Calculated properties

ordered Be3Cd0.5Hg0.5Te4 [No. 216] by DFT (PBEsol) (remark: without LO-TO splitting) -> highest zone-center phonon frequency 478 cm-1
TiHgCdSe4 [No. 82] by PET-MAD-S 1.6 (machine-learned potential) -> elastic constant C44 16.29 GPa, Poisson's ratio (Hill average) 0.300, longitudinal speed of sound in a polycrystal 2.816 km/s, transverse speed of sound in a polycrystal 1.505 km/s, elastic Debye temperature 164.7 K
Ag2YbLiSb2 [No. 164], ε_biax = +1.5% in the (0001) plane by r²SCAN+SOC (remark: doubtful: the average over energy may be far from the value at the Fermi level itself, and can even change the other way) -> density of states within about 0.2 eV of the Fermi level 1.775 states/eV per atom
HfAl2ZnN4 [No. 121] by PET-MAD-S 1.6 (machine-learned potential) -> elastic constant C44 115.2 GPa, Poisson's ratio (Hill average) 0.295, longitudinal speed of sound in a polycrystal 6.844 km/s, transverse speed of sound in a polycrystal 3.690 km/s, elastic Debye temperature 538.4 K
MgCd3SeTe3 [P3m1], -1.2% biaxial strain in the (0001) plane by PET-OMat-S (machine-learned potential) -> volume 33.7 Å³/atom
NbAlCo [P63/mmc], on the lattice of NbRuCo by DFT-LDA -> net magnetic moment 0.00 μB/atom
In2Lu6O [No. 225] by WC -> calculated band gap 0.00 eV
Nb2Se3 [No. 11], ε_biax = +1.2% in the (100) plane by MACE-MPA-0 (machine-learned potential) -> energy relative to the unstrained cell 2.421 meV/atom, mean in-plane stress, positive in tension 1.516 GPa
SrClI [No. 12] by rev-vdW-DF2 (remark: doubtful) -> hole mass (harmonic mean over directions) 1.586 m_e
Hf4InGa [C2/m] by r2SCAN meta-GGA (remark: doubtful: the average over energy may be far from the value at the Fermi level itself, and can even change the other way) -> density of states within about 0.2 eV of the Fermi level 0.575 states/eV per atom
IrCo7 [No. 123] by HSE12 (remark: doubtful: the cell isn't fully relaxed) -> volume 12.4 Å³/atom
GaSb5 [C2/c], at 6 GPa by DFT (PBEsol) -> calculated band gap 0.00 eV